Computed values

LaRu3Si2 in P6/mmm
functional: WC
electronic DOS in a window of about ±0.2 eV centered on the Fermi energy: 0.952 states/eV per atom

AuZn in R-3m
functional: PBEsol
electronic DOS in a window of about ±0.2 eV centered on the Fermi energy: 0.304 states/eV per atom
energy per atom referenced to the P63/mmc structure: -21.95 meV/atom

Au4MnO4 in I-42m, +1.5% uniaxial strain along [001]
functional: PBE+rVV10L
electronic DOS in a window of about ±0.2 eV centered on the Fermi energy: 0.403 states/eV per atom
DOS spin polarization near E_F: 62.27 %
maximum atom-resolved spin moment: 0.646 μ_B

tetragonal caesium superoxide
functional: PBEsol
electronic DOS in a window of about ±0.2 eV centered on the Fermi energy: 2.189 states/eV per atom
Fermi-surface average of v_F: 1.015 10⁵ m/s

CoPtPdNi in Pmmm
functional: RPBE
electronic DOS in a window of about ±0.2 eV centered on the Fermi energy: 1.314 states/eV per atom
Fermi-surface average of v_F: 2.823 10⁵ m/s
DOS spin polarization near E_F: -69.51 %
maximum atom-resolved spin moment: 1.923 μ_B

fluorite-type niobium dihydride in Fm-3m
functional: WC
electronic DOS in a window of about ±0.2 eV centered on the Fermi energy: 0.337 states/eV per atom
Fermi-surface average of v_F: 5.339 10⁵ m/s

HgGeSb2 in R3m, +0.8% uniaxial strain along [0001]
functional: r²SCAN+SOC
electronic DOS in a window of about ±0.2 eV centered on the Fermi energy: 0.275 states/eV per atom

InSbPAs in Pmm2, on the lattice of InGaPAs
functional: PBE
electronic DOS in a window of about ±0.2 eV centered on the Fermi energy: 0.474 states/eV per atom
Fermi-surface average of v_F: 5.355 10⁵ m/s

FePb3S4 in Cmmm
functional: PBE
electronic DOS in a window of about ±0.2 eV centered on the Fermi energy: 0.447 states/eV per atom
DOS spin polarization near E_F: -97.53 %
maximum atom-resolved spin moment: 3.227 μ_B

W2C in P-31m, +3% biaxial strain in the (0001) plane
functional: PBE
electronic DOS in a window of about ±0.2 eV centered on the Fermi energy: 0.631 states/eV per atom
strain-induced change in total energy: 31.83 meV/atom
average in-plane stress (σ_xx + σ_yy)/2 (tensile > 0): 13.16 GPa

Ta2TiMoC2 in P3m1
functional: SCAN
electronic DOS in a window of about ±0.2 eV centered on the Fermi energy: 0.543 states/eV per atom

TiPt2NiSi4 in Pm, +2% biaxial strain in the (010) plane
functional: r2SCAN
electronic DOS in a window of about ±0.2 eV centered on the Fermi energy: 0.549 states/eV per atom